First-principles data

Task: estimate the r2SCAN result for CuAgAu2In2Al2Te8 (C2).
Answer: ΔH_mix relative to CuAuInAlTe4 (I-4) and AgAuInAlTe4 (I-4) 2.596 meV/atom